PBEsol gives ordered Cd0.5Zn0.5O in R3m (+1% biaxial strain in the (0001) plane, other dimensions held) a mean distance to the nearest neighbour of 2.025 Å, a shortest distance from Cd to its first shell of neighbours of 2.163 Å and a longest distance from Cd to its first shell of neighbours of 2.195 Å. PBE+D3(BJ) predicts that AlPN2 in Amm2 (on the lattice of AlBN2) has a mean distance to the nearest neighbour of 1.602 Å and a mean distance from the P site to its 3 nearest neighbours of 1.592 Å. r2SCAN predicts that SnSe in Fm-3m (on the lattice of GeSe) has a mean distance to the nearest neighbour of 2.809 Å and a mean distance from the Sn site to its 6 nearest neighbours of 2.809 Å. PBEsol predicts that GeTe in Fm-3m (on the lattice of MnTe) has a mean distance to the nearest neighbour of 2.789 Å and a mean distance from the Ge site to its 6 nearest neighbours of 2.789 Å. PBEsol predicts that InBaH3 in Pm-3m (on the lattice of LiBaH3) has a mean distance to the nearest neighbour of 2.143 Å and a mean distance from the In site to its 6 nearest neighbours of 1.979 Å. PBEsol gives FeAuB8 in C2/m (on the lattice of FeCuB8) a mean distance to the nearest neighbour of 1.719 Å and a mean distance from the Au site to its 12 nearest neighbours of 2.296 Å. PBEsol predicts that CdSnPSb in R3m (on the lattice of CdGePSb) has a mean distance to the nearest neighbour of 2.530 Å and a mean distance from the Sn site to its 4 nearest neighbours of 2.595 Å. PBEsol predicts that a sheet of NbSSe (+2% biaxial strain in its plane) has a mean distance to the nearest neighbour of 2.514 Å, a height between the outermost atoms of 3.175 Å, a shortest distance from Nb to its first shell of neighbours of 2.465 Å and a longest distance from Nb to its first shell of neighbours of 2.611 Å. r2SCAN+rVV10 gives α-GeSe (+1.5% uniaxial strain along [001], other dimensions held) a mean distance to the nearest neighbour of 2.558 Å, a shortest distance from Se to its first shell of neighbours of 2.558 Å and a longest distance from Se to its first shell of neighbours of 2.564 Å. rev-vdW-DF2 predicts that C in R-3m (+1% uniaxial strain along [1-100], other dimensions held) has a mean distance to the nearest neighbour of 1.428 Å, a shortest distance from C to its first shell of neighbours of 1.428 Å and a longest distance from C to its first shell of neighbours of 1.436 Å. PBEsol gives Ti3Al5 in Pmmm (+3% biaxial strain in the (010) plane, other dimensions held) a mean distance to the nearest neighbour of 2.806 Å, a shortest distance from Al to its first shell of neighbours of 2.789 Å and a longest distance from Al to its first shell of neighbours of 2.975 Å. PBE gives Ga2AlP3 in Imm2 (+2.25% shear strain between [001] and [100]) a mean distance to the nearest neighbour of 2.373 Å, a shortest distance from Al to its first shell of neighbours of 2.370 Å and a longest distance from Al to its first shell of neighbours of 2.392 Å. PBEsol predicts that a 2D slab of GeBiSbTe4 (+0.5% biaxial strain in its plane) has a mean distance to the nearest neighbour of 2.975 Å, a height between the outermost atoms of 10.98 Å, a shortest distance from Ge to its first shell of neighbours of 2.813 Å and a longest distance from Ge to its first shell of neighbours of 2.813 Å. PBEsol predicts that Ta5TiC3Si3 in Cm (-2.25% biaxial strain in the (001) plane, other dimensions held) has a mean distance to the nearest neighbour of 2.207 Å, a shortest distance from C to its first shell of neighbours of 2.057 Å and a longest distance from C to its first shell of neighbours of 2.344 Å. PBEsol predicts that a 2D slab of VSe2 (+1.6% biaxial strain in its plane) (remark: not the ground state) has a mean distance to the nearest neighbour of 2.468 Å, a height between the outermost atoms of 3.118 Å, a shortest distance from V to its first shell of neighbours of 2.468 Å and a longest distance from V to its first shell of neighbours of 2.468 Å. r2SCAN predicts that ordered PbSe0.875Te0.125 in C2/m (+2% biaxial strain in the (100) plane, other dimensions held) has a mean distance to the nearest neighbour of 3.132 Å, a shortest distance from Te to its first shell of neighbours of 3.235 Å and a longest distance from Te to its first shell of neighbours of 3.240 Å. PBEsol predicts that Mg2SnSiN4 in I-4 (+3% biaxial strain in the (001) plane, other dimensions held) has a mean distance to the nearest neighbour of 1.918 Å, a shortest distance from Mg to its first shell of neighbours of 2.128 Å and a longest distance from Mg to its first shell of neighbours of 2.180 Å. PBEsol gives LiBiO3 in R-3c (-3% biaxial strain in the (0001) plane, other dimensions held) a mean distance to the nearest neighbour of 1.879 Å, a shortest distance from Li to its first shell of neighbours of 1.829 Å and a longest distance from Li to its first shell of neighbours of 1.829 Å. PBEsol predicts that Hf2CN in R-3m (on the lattice of Ti2CN) has a mean distance to the nearest neighbour of 2.116 Å and a mean distance from the Hf site to its 6 nearest neighbours of 2.126 Å. PBEsol gives PbSiGe2 in P-4m2 (+4.5% shear strain between [100] and [001]) a mean distance to the nearest neighbour of 2.498 Å, a shortest distance from Ge to its first shell of neighbours of 2.438 Å and a longest distance from Ge to its first shell of neighbours of 2.698 Å. PBEsol predicts that GeSb2S4 in I-4m2 (on the lattice of GeSb2Se4) has a mean distance to the nearest neighbour of 2.750 Å and a mean distance from the S site to its first shell of neighbours of 2.804 Å. PBEsol predicts that Ag4TeO5 in P-1 (on the lattice of Na4TeO5) has a mean distance to the nearest neighbour of 2.076 Å. PBE predicts that ZnSnO3 in R3c (+3% biaxial strain in the (0001) plane, other dimensions held) has a mean distance to the nearest neighbour of 2.076 Å, a shortest distance from Sn to its first shell of neighbours of 2.119 Å and a longest distance from Sn to its first shell of neighbours of 2.169 Å. PBE predicts that a 2D slab of NbS2 (-3% uniaxial strain in its plane, at right angles to a shortest lattice vector) has a mean distance to the nearest neighbour of 2.461 Å, a height between the outermost atoms of 3.139 Å, a shortest distance from S to its first shell of neighbours of 2.461 Å, a longest distance from S to its first shell of neighbours of 2.483 Å and a transverse strain in the plane of 1.367 %. PBE gives In3P2Sb in I-4m2 (on the lattice of In3As2Sb) a mean distance to the nearest neighbour of 2.715 Å and a mean distance from the P site to its 4 nearest neighbours of 2.683 Å. PBEsol gives MnS in Cmc2_1 (+4.5% shear strain between [100] and [010]) a mean distance to the nearest neighbour of 2.316 Å, a shortest distance from S to its first shell of neighbours of 2.316 Å and a longest distance from S to its first shell of neighbours of 2.337 Å. r2SCAN predicts that TaN in P6_3/mmc (-1.5% biaxial strain in the (11-20) plane, other dimensions held) has a mean distance to the nearest neighbour of 2.183 Å, a shortest distance from N to its first shell of neighbours of 2.183 Å and a longest distance from N to its first shell of neighbours of 2.193 Å. PBEsol gives L10 NiFe in P4/mmm (+2.4% biaxial strain in the (001) plane, other dimensions held) a mean distance to the nearest neighbour of 2.520 Å, a shortest distance from Ni to its first shell of neighbours of 2.520 Å and a longest distance from Ni to its first shell of neighbours of 2.535 Å. PBE predicts that a 2D slab of LaTe3 (+1% biaxial strain in its plane) has a mean distance to the nearest neighbour of 3.227 Å, a height between the outermost atoms of 9.494 Å, a shortest distance from La to its first shell of neighbours of 3.292 Å and a longest distance from La to its first shell of neighbours of 3.437 Å. PBE gives tetragonal CaTiO3 in I4/mcm (+2.25% uniaxial strain along [100], other dimensions held) a mean distance to the nearest neighbour of 2.066 Å, a shortest distance from Ti to its first shell of neighbours of 1.957 Å and a longest distance from Ti to its first shell of neighbours of 1.990 Å. r2SCAN predicts that TaNb5C6 in P-6m2 (on the lattice of TaNb5N6) has a mean distance to the nearest neighbour of 2.229 Å and a mean distance from the C site to its 6 nearest neighbours of 2.230 Å. PBE gives V2Se8I in I422 (+1.5% uniaxial strain along [110], other dimensions held) a mean distance to the nearest neighbour of 2.485 Å, a shortest distance from Se to its first shell of neighbours of 2.359 Å and a longest distance from Se to its first shell of neighbours of 2.641 Å.